First-principles data

We ran PBEsol on a single Cu adatom at a close-packed step on Cu(100) with Bi in every other edge site (remark: the same calculation in r2SCAN+rVV10 missed its lab check on barriers; the adatom is metastable, as it's lower once it enters or rearranges the surface; it may sink or react before it hops; the added element's arrangement is assumed) and found that its hop barrier on the terrace at the top of the step is 0.631 eV, its activation energy for adatom hopping along the foot of the step is 0.486 eV, its step-descent barrier by hopping, from the upper step edge is 0.872 eV, its EES (hopping), descent saddle relative to terrace saddle is 0.525 eV, its Ea for step descent by exchange (initial state at the upper step edge) is 0.027 eV and its additional step-edge barrier for exchange descent, taken as descent saddle energy minus terrace saddle energy is -0.320 eV.